SCAN run on lithium telluride (Li2Te), (111)-oriented slab, about 11 Å thick, with Na for the outermost Li finished: ionization energy = 2.89 eV
DFT-PBE run on Al2GaP2As [Imm2, No. 44], (010) face, 11.8 Å film finished: ionization energy = 5.31 eV
WC run on zinc selenide (ZnSe), (110)-oriented slab, about 12 Å thick finished: ionization energy = 5.59 eV
DFT-PBEsol run on ordered In0.5Ga0.5Sb [Pmn2_1, No. 31], (100) face, 8.8 Å film finished: ionization energy = 4.82 eV